compound; symmetry; system; method; remark; result; lab value
Pt2TaSe5Te; Cm; -; r2SCAN+D3(BJ); -; average volume per atom 22.5 Å3/atom; -
Ga2Pt3Sr; P6/mmm; -; DFT (PBEsol); -; average volume per atom 18.1 Å3/atom; -
InAl2N3; Cmc21; -; DSH; -; computed lowest direct bandgap 3.977 eV; -
Li2Sr2SSeF2; P4mm; -; DFT (PBEsol); doubtful; hole eff. mass (directional harmonic avg.) 0.798 m_0; -
Mg4N2Se; Cmcm; -; HSE06 hybrid DFT; -; computed lowest direct bandgap 2.038 eV; -
Hf6N2O; P-31m; at 5 GPa; r2SCAN meta-GGA; -; dilatation ΔV/V -2.486 %; -
La2S3; P-3m1; -; r2SCAN+D3(BJ); -; static dielectric constant 18.0; La2S3 (phase not stated): static permittivity 19.6 (at 1 kHz)
Al2In2N2PAs; Cm; -; HSE06 hybrid DFT; -; "DOS near EF (about ±0.4 eV) 0.072 states/eV per atom; mixing energy relative to In4N2PAs and Al4N2PAs in the Cm structure 9.958 meV per atom"; -
HfTi3CN3; I4mm; -; r2SCAN meta-GGA; -; ΔHf -1.73 eV atom⁻¹; -
HgSiSbH; P3m1; -; MN15-L; -; average electron effective mass 0.31 m_0; -
Ba2AlNbO6; Fm-3m; +2.4% uniaxial strain along [111]; r2SCAN meta-GGA; -; average volume per atom 12.9 Å3/atom; -
Rb4Pd2As3P; Pm; -; DFT (PBEsol); -; "S-wave velocity of the polycrystalline material 1.580 km/s; θD^el 169.7 K"; -
VAl3Fe6Si2; Cmmm; -; PET-OMat-S (machine-learned potential); without LO-TO splitting; top zone-centre optical mode 392 cm-1; -
Cu3S2; R32; -; HSE06 hybrid DFT; -; ΔHf -0.19 eV atom⁻¹; -
HfCd6O8; Fm-3m; -; MACE-MPA-0 (machine-learned potential); -; "Hill shear modulus 41.85 GPa; Young's modulus (Voigt–Reuss–Hill average) 111.5 GPa; elastic stiffness constant C11 157.6 GPa; elastic stiffness constant C12 87.20 GPa; elastic stiffness constant C44 46.97 GPa; maximum zone-centre phonon frequency ω_max of the modelled cell 570.3 cm-1"; -
Ag3Nb4; P6/mmm; -; r2SCAN+rVV10; -; computed bandgap 0.00 eV; -
L10 PtFe; -; -; PBEsol+DMFT; -; "long-time d-shell moment in the paramagnet (maximum over sites) 2.676 μB; maximum short-time (τ = 0) d-shell moment 2.876 μB"; -
Al3PtLa2; R-3m; under 0.5 GPa; DFT (PBEsol); -; DOS near EF (about ±0.2 eV) 0.542 states/eV per atom; -
Ag2Y3Lu; P4/mmm; -; rSCAN; -; DOS near EF (about ±0.2 eV) 0.940 states/eV per atom; -
Zn3Se2Te; Imm2; (001)-plane biaxial strain: -3%; DFT (PBEsol); doubtful; static dielectric constant 10.7; -
SnPb3Te4; R-3m; -; DFT (PBEsol); doubtful; average electron effective mass 0.12 m_0; -
Ta4V2C3; P3m1; -; HSE12s+SOC; -; DOS near EF (about ±0.2 eV) 0.136 states/eV per atom; -
Ni3Ca2As; R-3m; -; HSE06 hybrid DFT; -; average volume per atom 16.0 Å3/atom; -
PdNiBr6; R-3; -; DFT (PBEsol); not the ground state; "DOS near EF (about ±0.2 eV) 0.802 states/eV per atom; DOS spin polarization near EF 3.57 %; highest spin moment of any atom 0.576 μB"; -